- ZrTa3Si4 (space group No. 25): PBE density of states within about 0.2 eV of the Fermi energy 0.433 states/eV per atom
- Ti6GaPb (space group No. 187), +1% axial strain in the [11-20] direction: r²SCAN (remark: doubtful) density of states within about 0.2 eV of the Fermi energy 0.731 states/eV per atom
- PbZnTe2 (space group No. 166): vdW-DF-cx density of states within about 0.2 eV of the Fermi energy 0.149 states/eV per atom
- SrCaRu2O6 (space group P4/mmm), at 8 GPa: revPBE (remark: doubtful) density of states within about 0.2 eV of the Fermi energy 0.454 states/eV per atom, maximum site-projected spin moment 1.137 μB
- body-centered cubic tantalum: r²SCAN density of states within about 0.2 eV of the Fermi energy 1.268 states/eV per atom, Fermi velocity averaged over the Fermi surface 6.106 10⁵ m/s
- TiMoTe4 (space group No. 187), +0.75% shear deformation between [1-100] and [11-20]: LDA density of states within about 0.2 eV of the Fermi energy 0.362 states/eV per atom
- CaInAs (space group P63/mmc), on the lattice of CaAgAs: LDA (remark: doubtful) density of states within about 0.2 eV of the Fermi energy 0.484 states/eV per atom
- IrCu (space group No. 221): revTPSS density of states within about 0.2 eV of the Fermi energy 1.778 states/eV per atom, Fermi velocity averaged over the Fermi surface 3.094 10⁵ m/s